DFT results

r2SCAN+D3(BJ)-ATM run on YScAl2N4 [C2/m, #12] finished: static relative permittivity = 33.7
DFT (PBEsol) run on K3MoO3F3 [R3, #146] finished: static relative permittivity = 7.0
r2SCAN meta-GGA run on ordered ZnS0.8Te0.2 [I-4m2, #119] finished: static relative permittivity = 9.2
DFT (PBEsol) run on monoclinic Ga2O3, +2% (001) biaxial strain finished: static relative permittivity = 12.2 [observed: unstrained Ga2O3 (C2/m): static permittivity = 10.2]
DFT (PBEsol) run on CsHO [Cmc21, #36] finished: static relative permittivity = 12.7
r2SCAN meta-GGA run on Zn4O3S [I-42m, #121], under 8 GPa finished: static relative permittivity = 8.8
r2SCAN meta-GGA run on ordered Mg0.6Zn0.4S [C2/m, #12] finished: static relative permittivity = 42.8
DFT (PBEsol) run on ScZnAsO [P4/nmm] (remark: doubtful) finished: static relative permittivity = 50.3
DFT (PBEsol) run on LiInSSe [I212121, #24] finished: static relative permittivity = 8.7
r2SCAN meta-GGA run on Zn3Al2S5Se [R3, #146], -1.5% (0001) biaxial strain finished: static relative permittivity = 8.0
DFT (PBEsol) run on RbAlS2 [C2/c, #15] finished: static relative permittivity = 8.4
DFT (PBEsol) run on Rb3YCl6 [R-3, #148], at the lattice parameters of Rb3YBr6 finished: static relative permittivity = 8.2
r2SCAN meta-GGA run on Rb2CaCl2I2 [I4/mmm, #139], under 4.5 GPa finished: static relative permittivity = 5.5
r2SCAN+D3(BJ)-ATM run on SrSiF6 [R-3, #148] finished: static relative permittivity = 5.5
DFT (PBEsol) run on RbNaCdSe2 [I-4m2, #119] (remark: doubtful) finished: static relative permittivity = 13.3
r2SCAN meta-GGA run on rock-salt TlBr [Fm-3m, #225] finished: static relative permittivity = 17.4 [observed: TlBr (cubic, Pm-3m): static permittivity = 29.8 (298 K)]
DFT (PBEsol) run on CaO2 [C2/c, #15], under uniaxial strain of +3% in the [010] direction finished: static relative permittivity = 9.8
DFT (PBEsol) run on ordered K0.5Rb0.5MgSb [P4mm, #99] (remark: doubtful) finished: static relative permittivity = 12.5
r2SCAN meta-GGA run on CaMg5P4 [P-3m1, #164], +2.4% (0001) biaxial strain finished: static relative permittivity = 19.3
r2SCAN meta-GGA run on Ba2SrCaS4 [Cmmm] finished: static relative permittivity = 17.1
DFT (PBEsol) run on K2CdSnS4 [I-42m, #121], under 1.5 GPa finished: static relative permittivity = 9.0
r2SCAN+D3(BJ) run on SrMgC2O6 [R-3, #148], -1% (0001) biaxial strain finished: static relative permittivity = 8.7
DFT (PBEsol) run on CsCdTlCl6 [P312], +0.75% biaxial strain in the (0001) plane finished: static relative permittivity = 7.3
DFT (PBEsol) run on HfPbGe2O8 [C2/m, #12] (remark: doubtful) finished: static relative permittivity = 20.4